TASK run on interstitial O near the amorphous-SiO2-on-amorphous-InGaZnO4 interface (model 2), in amorphous InGaZnO4, 1.1 Å from interface 2, coordinated by 2 In and 1 Zn in charge state +2 and by 2 In and 1 Zn in charge state -2 (remark: one site in one model; the glass itself may hold the carrier; the defect moves or rebonds away from this site; not converged with the cell's size; the same calculation in HSE06 missed its lab check) finished: thermodynamic transition level ε(0/-2) relative to the valence band maximum of amorphous InGaZnO4 = 0.79 eV
TASK run on an O vacancy near the interface of amorphous Al2O3 on amorphous InGaZnO4, 2.5 Å into the amorphous InGaZnO4 from interface 2 (remark: one site in one model; a metastable level in HSE06; the glass itself may hold the carrier; a nearby site is lower; a lower state of another sort isn't counted; the same calculation in HSE06 missed its lab check) finished: thermodynamic transition level ε(+1/0) relative to the valence band maximum of amorphous InGaZnO4 = 0.82 eV